Crystal	Symmetry	System	Functional	Result
SnSe₂ (tin diselenide)	-	ultrathin sheet, in-plane strain: +2.4%, biaxial	DFT-r2SCAN	strain energy Es 11.44 meV atom⁻¹; mean in-plane 2D stress (positive = tensile) 1.822 N/m
YScN2	P4/mmm	-1% uniaxial strain along [110]	DFT-PBEsol	strain energy Es 1.465 meV atom⁻¹; uniaxial stress (tension positive) -3.578 GPa